Computed values

crystal & space group & functional & result \\
\hline
ordered PbZr$_{0.5}$Ti$_{0.5}$O$_3$ & P4mm, #99 & r2SCAN & largest longitudinal piezoelectric stress constant 6.12 C/m²; magnitude of d$_h$ 29.9 pC/N; max. longitudinal piezo voltage constant g 154 mV m/N; highest electromechanical coupling constant K² (thickness mode) 37.1 %; maximum squared thickness-shear coupling factor 47.9 % \\
ZnFeO$_5$P & Cc, #9 & r²SCAN+U and HSE06 & largest longitudinal piezoelectric stress constant 2.63 C/m²; largest longitudinal piezoelectric modulus d 18.1 pC/N; maximum shear piezoelectric coefficient d 18.4 pC/N; magnitude of d$_h$ 10.6 pC/N; max. longitudinal piezo voltage constant g 70.1 mV m/N; highest electromechanical coupling constant K² (thickness mode) 14.6 % \\
MnRhSnO$_6$ (manganese rhodium tin oxide) & P4$_2$nm, #102 & PBEsol+U & largest longitudinal piezoelectric stress constant 0.07 C/m²; largest longitudinal piezoelectric modulus d 0.3 pC/N; maximum shear piezoelectric coefficient d 0.5 pC/N; magnitude of d$_h$ 0.3 pC/N; max. longitudinal piezo voltage constant g 1.4 mV m/N; highest electromechanical coupling constant K² (thickness mode) 0.0 % \\
AgAlCr$_4$Se$_8$ (silver aluminum chromium selenide) & F$\bar{4}$3m, #216 & r²SCAN and HSE06 & largest longitudinal piezoelectric stress constant 0.13 C/m²; largest longitudinal piezoelectric modulus d 1.7 pC/N; maximum shear piezoelectric coefficient d 3.0 pC/N; magnitude of d$_h$ 0.0 pC/N; max. longitudinal piezo voltage constant g 17.4 mV m/N; highest electromechanical coupling constant K² (thickness mode) 0.1 % \\